Calculated properties

HfTi2SnO8 in Imm2
functional: HSE06
calculated bandgap: 3.43 eV

rutile MoO2 in P42/mnm, (001) surface, 5.4 Å film
functional: r2SCAN
N(E) within ~0.2 eV of EF: 0.228 states/eV per atom

orthorhombic cobalt copper germanide (CoCuGe₂) in Pmn2₁, (100)-oriented surface, d_slab = 5.2 Å
functional: PBEsol
vacuum work function: 4.43 eV

hexagonal Al₂B₂N₂AsP in P6̄m2, tellurium-on-phosphorus substitution (TeP), substitution level 1/4
functional: PBE+D3(BJ)
substitution energy: 2.88 eV